Computed values

HSE06 gives a Ca-on-Si substitution in 4H-silicon carbide (4H polytype, charge +1, spin 3/2, on the quasi-cubic site of Si, about Cs symmetry) (remark: such values missed their lab check; a state with opposed spins is lower; the ground state is unsure; not corrected for spin contamination; values under 150 MHz may be the supercell's; D's sign means little) a ZFS parameter D (spin-spin only) of -271 MHz and a magnitude of the transverse zero-field splitting from dipolar spin-spin coupling alone of 79 MHz.